DFT results

Q: What does LDA give for SnGeO$_3$ (Amm2, #38)?
A: The wavenumber of the lowest-lying optical phonon at the Brillouin zone centre (negative if imaginary) is -222.5 cm-1, the orientationally averaged electronic relative permittivity ε$_r$,∞ is 5.355 and the polarization-averaged long-wavelength refractive index is 2.314.

Q: What does PET-OMat-S (machine-learned potential) give for cubic SrTiO$_3$ (Pm$\bar{3}$m, #221) (ε = -1.5% along [001], all other strain components zero)?
A: The wavenumber of the lowest-lying optical phonon at the Brillouin zone centre (negative if imaginary) is -126.7 cm-1.

Task: estimate the GGA-PBE result for Ge$_4$S$_7$Se (R3m, #160).
Answer: wavenumber of the lowest-lying optical phonon at the Brillouin zone centre (negative if imaginary) 74.09 cm-1

Q: What does PBE+D3(BJ) give for GeSSe (P3m1, #156)?
A: The wavenumber of the lowest-lying optical phonon at the Brillouin zone centre (negative if imaginary) is 148.4 cm-1.

Q: What does EAM (force field) give for L12 PdAu$_3$?
A: The wavenumber of the lowest-lying optical phonon at the Brillouin zone centre (negative if imaginary) is 84.91 cm-1.

Task: estimate the MACE-MPA-0 (machine-learned potential) result for Mg$_2$Zn$_3$O$_5$ (R3m, #160).
Answer: wavenumber of the lowest-lying optical phonon at the Brillouin zone centre (negative if imaginary) 63.74 cm-1

Task: estimate the PET-OMat-S (machine-learned potential) result for BaTe$_3$ (P$\bar{4}$2$_1$m, #113) (ε_[100] = +1.2%, uniaxial).
Answer: wavenumber of the lowest-lying optical phonon at the Brillouin zone centre (negative if imaginary) 10.27 cm-1

Task: estimate the MACE-MPA-0 (machine-learned potential) result for MnNbO$_4$ (Cmmm, #65) (remark: not the ground state).
Answer: wavenumber of the lowest-lying optical phonon at the Brillouin zone centre (negative if imaginary) -45.99 cm-1

Q: What does PET-OMat-S (machine-learned potential) give for BiScO$_3$ (R3c, #161)?
A: The wavenumber of the lowest-lying optical phonon at the Brillouin zone centre (negative if imaginary) is 78.10 cm-1.

Q: What does GGA-PBEsol give for ScHfCu2 (P4/mmm) (+1% uniaxial strain along [100], other dimensions held)?
A: The wavenumber of the lowest-lying optical phonon at the Brillouin zone centre (negative if imaginary) is 106.9 cm-1.

Task: estimate the MACE-MPA-0 (machine-learned potential) result for Ti$_2$RhAl (P4/mmm, #123) (remark: doubtful: it relaxed to a cell whose proportions differ from the given one's by over 8%).
Answer: wavenumber of the lowest-lying optical phonon at the Brillouin zone centre (negative if imaginary) 108.0 cm-1

Q: What does MACE-MPA-0 (machine-learned potential) give for a two-dimensional crystal of FeSe?
A: The wavenumber of the lowest-lying optical phonon at the Brillouin zone centre (negative if imaginary) is 106.2 cm-1.

Task: estimate the MACE-MPA-0 (machine-learned potential) result for CoZnO$_2$ (Cm, #8).
Answer: wavenumber of the lowest-lying optical phonon at the Brillouin zone centre (negative if imaginary) 89.06 cm-1

Q: What does GGA-PBE give for In$_2$NAs (R3m, #160) ((0001) biaxial strain, ε$_∥$ = -3%, ε$_⊥$ = 0)?
A: The wavenumber of the lowest-lying optical phonon at the Brillouin zone centre (negative if imaginary) is 47.98 cm-1.

Task: estimate the GGA-PBEsol result for L10 NiFe (P4/mmm).
Answer: wavenumber of the lowest-lying optical phonon at the Brillouin zone centre (negative if imaginary) 211.9 cm-1

Q: What does GGA-PBEsol give for a two-dimensional crystal of MoTe$_2$ (uniaxial ΔL/L$_0$ = +0.8% along the in-plane direction orthogonal to a shortest lattice vector)?
A: The wavenumber of the lowest-lying optical phonon at the Brillouin zone centre (negative if imaginary) is 117.6 cm-1.